Task: estimate the DFT-HSE06 result for CoTiF<sub>6</sub> (No. 225) (biaxially strained by -4.5% in the (001) plane) (remark: not the ground state).
Answer: net spin moment 0.38 μB/atom

Task: estimate the DFT-PBEsol result for TiNbCN (No. 160).
Answer: formation energy per atom -1.23 eV/atom

Task: estimate the DFT-PBEsol result for AsGaAlSb3 (Imm2).
Answer: average volume per atom 28.8 Å3/atom

Task: estimate the DFT (LDA) result for GaAlNP (No. 156) (uniaxial [0001] strain of +3%).
Answer: lowest optical phonon frequency at Γ (imaginary shown as negative) 123.1 cm-1

Q: What does DFT-PBEsol give for Y<sub>3</sub>Sc<sub>2</sub>AlN<sub>6</sub> (No. 8) (biaxially strained by +1.6% in the (100) plane)?
A: The energy difference ΔE with respect to the unstrained lattice is 7.074 meV atom⁻¹ and the mean in-plane normal stress in the tension-positive convention is 5.632 GPa.

Q: What does DFT-PBE give for AgGaTe2 (R3m) (on the lattice of AgAlTe2)?
A: The avg. NN distance r<sub>NN</sub> is 2.678 Å and the Ga-site bond length averaged over the 4 nearest neighbours is 2.760 Å.

Task: estimate the DFT-PBEsol result for Sn<sub>3</sub>CGe<sub>2</sub> (No. 119) (uniaxial [110] strain of +3%).
Answer: average Poisson strain -0.956 %

Q: What does DFT-PBEsol give for Ca<sub>2</sub>Mg<sub>4</sub>SbBi<sub>3</sub> (No. 156) (constrained to the Ca<sub>2</sub>Mg<sub>4</sub>AsBi<sub>3</sub> lattice)?
A: The average electron effective mass is 0.30 m_e.

Task: estimate the WC result for FePt2Ni (P2/m).
Answer: electronic DOS in a window of about ±0.2 eV centered on the Fermi energy 0.938 states/eV per atom, average electron speed at the Fermi level 3.486 10⁵ m/s, spin polarization near the Fermi level -59.13 % and highest spin magnetic moment among all atomic sites 2.986 μ_B

Q: What does DFT-PBE give for AuCu3-type ScPd<sub>3</sub>?
A: The electronic DOS in a window of about ±0.2 eV centered on the Fermi energy is 0.645 states/eV per atom, the average electron speed at the Fermi level is 3.674 10⁵ m/s, the unscreened plasma energy averaged over polarisation directions is 4.705 eV and the direction-averaged ρλ is 11.71 10⁻¹⁶ Ω m².

Task: estimate the DFT-r2SCAN result for cesium tetrabromopalladate(II) (No. 123) (remark: doubtful).
Answer: hole effective mass (harmonic mean over directions) 3.981 m_e

Task: estimate the DFT-r2SCAN result for GeSn<sub>5</sub>N<sub>8</sub> (No. 216) (uniaxial [001] strain of -3%).
Answer: average volume per atom 12.5 Å3/atom